Computed values

r²SCAN gives an O atom (bonded to 2 Ga; 2.83 Å from the defect) at interstitial H (charge -1; as H on metal; nearest metals Ga at 1.5 Å, Ga at 2.5 Å, Ga at 2.6 Å, Zn at 3.2 Å and Ga at 3.4 Å) in low-density a-InGaZnO4 (ρ = 5.53 g/cm³) (remark: not checked against measurements; a learned potential made the glass; usually not the lowest form at this charge; includes a lasting rearrangement of the glass; without the cell's charged background, about 0.2 eV higher per unit of positive charge; with the core hole its sign may differ) an initial-state O 1s binding-energy shift (relative to its element's mean in the defect-free film) of -1.08 eV and an initial-state O 1s binding-energy shift (relative to the same atom without the defect) of -0.14 eV.